We ran HSE06+D3 on monoclinic CHP₅O₃ [Cc, no. 9] and found that its density is 2.501 g cm⁻³, its avg. NN distance rNN is 1.531 Å, its lattice constant a is 8.223 Å, its lattice constant b is 10.76 Å, its c lattice constant is 6.647 Å and its β (conventional cell) is 102.8 °.